Simulation summary

* warwickite-type MgInO(BO3): r²SCAN+rVV10 mass density 4.81 g/cm3, energy relative to the most stable decomposition products 8 meV per atom, cohesive energy 5.68 eV atom⁻¹
* VO(AsO4) in Pnma: HSE06 computed smallest direct band-gap energy Eg,dir 3.59 eV, computed Eg (with SOC) 3.59 eV